K3P (P63/mmc, no. 194) was studied in PET-OMAD-S+D3(BJ) (machine-learned potential), where its atomic volume equals 31.5 A^3/atom.